First-principles data

1. Ni6 Si1 Ti1 (space group No. 225): DFT (r2SCAN) mean E_vac for a set of vacancies 1.61 eV
2. Al1 Mn1 Ni6 (space group No. 225): DFT (r2SCAN) mean E_vac for a set of vacancies 1.91 eV